Within r2SCAN meta-GGA, the neutral point defect V_O (site 1 of 3) in ordered Zr0.25Ti0.75O2 in C222, no. 21 (36-atom cell, from the pure elements) (remark: doubtful: it includes the strain energy of another functional's geometry) is found to have a defect formation energy of 5.0 eV.
Within DFT (PBEsol), VMo3 in Cmmm, no. 65 is found to have a calculated band gap of 0.0 eV.
Within r2SCAN meta-GGA, the neutral point defect Bi_S (next to 3 Bi, 2 In and 1 Sb) in a sheet of Bi2InSbS2Te4 (20-atom cell) (remark: doubtful) is found to have a work function of 5.1 eV.
The (11-20) surface of Al2NP in R3m (3.5 Å film) was studied in HSE06 hybrid DFT, where its calculated smallest direct gap equals 3.732 eV.
Within PBE+D3, the point defect Hg_Ga in zincblende gallium arsenide (1 in 16) is found to have a calculated gap between filled and empty levels of 0.000 eV.
Al6P5N in P31m, no. 157 was studied in PBEsol+D3, where its mean electron mass equals 0.38 electron masses.
A neutral In-on-P antisite in In2PAs in P-4m2 (32-atom cell) was studied in PBE+D3, where its calculated widest gap near the Fermi level equals 0.214 eV and its calculated gap between filled and empty levels equals 0.000 eV.
Within r2SCAN meta-GGA, Al4BAs5 in Cm is found to have a lattice constant a of 6.757 Å, a lattice constant b of 3.901 Å and a lattice constant c of 16.20 Å.
Within PBE+D3(BJ), a 2D slab of WSSe in P3m1, no. 156 (1 layer) (remark: doubtful) is found to have a mean electron mass of 0.64 electron masses.
Zr3WO8 in P-4m2, no. 115 was studied in PET-OMat-S (machine-learned potential), where its volume equals 11 Å³ per atom.
Within DFT (PBEsol), the (10-10) ZrTa2C3 surface in P-3m1, no. 164 (5.5 Å film) is found to have a mean distance to the nearest neighbour of 2.039 Å, a distance between the film's outermost nuclei of 4.310 Å and a shortest distance between two atoms of 1.986 Å.
The neutral point defect Sn_Ge (site 6 of 7) in ordered Sn0.125Ge0.875 in R3m, no. 160 (32-atom cell, Sn-rich) was studied in DFT (PBE) (remark: doubtful: it includes the strain energy of another functional's geometry), where its defect formation energy equals 0.4 eV.